According to PBEsol, HfTi3SiC2 (Cmcm, No. 63) has an average DOS within approximately ±0.4 eV of the Fermi level of 0.472 states/eV per atom, a Voigt–Reuss–Hill shear modulus of 115.8 GPa, a Hill-averaged Young's modulus of 288.5 GPa, a ν (Hill average) of 0.246, a vL (polycrystal) of 7.119 km/s and a transverse sound velocity vt of the polycrystalline aggregate of 4.133 km/s. At the optPBE-vdW level, Ru2Co3Ni (Pm, No. 6) (4.5 GPa) shows an average DOS within approximately ±0.4 eV of the Fermi level of 1.318 states/eV per atom, a spin polarization near EF of -12.85 % and a highest spin moment of any atom of 1.624 Bohr magnetons.